DFT results

InB3P2Sb2 (Pm, monoclinic), Se substituting for Sb (3-fold site), with 12.5% selenium
functional: PW91
density of states N(E) averaged over approximately E_F ± 0.4 eV: 0.247 states/eV per atom